formula, symmetry, system, method, remark, result
Pd₂PtAu₂Ag, No. 38, -, PET-OMat-S (machine-learned potential), -, Voigt–Reuss–Hill shear modulus 41.15 GPa; Young's modulus E in the Hill approximation 113.2 GPa; highest zone-center phonon frequency of the computed cell 176.4 1/cm; formation energy referenced to the Amm2 phases of Pt₃Au₂Ag and Pd₃Au₂Ag -0.749 meV atom⁻¹
CsRbSnI₆, No. 216, "point defect Al_Sn, 1 in every 4 substituted", HSE03, -, calculated widest band gap in the vicinity of the Fermi level 1.477 eV; calculated occupied-unoccupied gap 0.000 eV; total spin moment ms of the cell 1.022 μB; maximum site-projected spin moment 0.081 μB
TiSi, No. 65, -, GGA-PBEsol, -, density of electronic states g(E) within roughly 0.4 eV on either side of the Fermi level 0.594 states/eV per atom
PdAu, No. 166, "point defect Pt_Au, +1% biaxial strain in the (0001) plane (cubic {111}), 12.5% Pt substitution", GGA-PBEsol, -, unit-cell parameter a 2.846 Å; lattice constant c 13.52 Å; avg. dopant–NN distance (12 neighbors) 2.808 Å; per-atom volume change ΔV/V0 -0.429 %
(1 0 0)-oriented Si₂CGe surface, No. 31, 5.2 Å thick film, GGA-PBEsol, -, WF 4.78 eV
(1 0 0)-oriented PtCu₂ surface, No. 11, 8.9 Å thick film, EAM (force field), -, surface energy per unit area 2.89 J m-2
Hf3N4, Fd-3m, "neutral N vacancy, 28-atom cell, N-rich", PET-OMat-S+D3(BJ) (machine-learned potential), -, ΔEf 4.25 eV
(112̄0)-oriented LaAuO₂ surface, No. 166, 7.8 Å thick film, HSE03, -, ionization potential (IP) 5.06 eV
(1 0 0)-oriented SnSb surface, No. 53, 12.0 Å thick film, GGA-PBE, doubtful, density of electronic states g(E) within roughly 0.2 eV on either side of the Fermi level 0.428 states/eV per atom
(1 1 0)-oriented ordered K₀.₅Rb₀.₅Au surface, No. 225, 5.8 Å thick film, PBE+D3, -, "calculated direct gap Eg,dir 0.627 eV"
(112̄0)-oriented ordered InP₀.₅As₀.₅ surface, No. 156, 6.3 Å thick film, MACE-MPA-0 (machine-learned potential), -, surface energy per unit area 0.47 J m-2
VWCN, No. 160, -, r2SCAN+rVV10, doubtful: it includes the strain energy of another functional's geometry, heat of formation -0.46 eV atom⁻¹
Ni2CdO4, I41/a, "Ga substituting for Cd, 1 in 4", GGA-PBEsol, -, unit-cell parameter a 5.853 Å; lattice constant c 8.561 Å; avg. dopant–NN distance (4 neighbors) 1.890 Å; per-atom volume change ΔV/V0 -2.714 %
KCrSb2S7, C2, -, GGA-PBEsol, doubtful, conduction-band effective mass 0.30 m_e
ZrTaC₂, No. 123, -, MACE-MPA-0 (machine-learned potential), -, highest zone-center phonon frequency of the computed cell 634.4 1/cm; formation energy referenced to the Fm3̄m phases of TaC and ZrC -21.02 meV atom⁻¹
tetragonal ZrAl₃, -, "point defect Cᵢ⁰, 40-atom supercell, Al-rich conditions", DFT-LDA, doubtful: it includes the strain energy of another functional's geometry, ΔEf 1.27 eV